DFT results

We ran DFT (LDA) on TlGaSeTe (space group R3m) (remark: doubtful: it includes the strain energy of another functional's geometry) and found that its E_f is -0.19 eV/atom.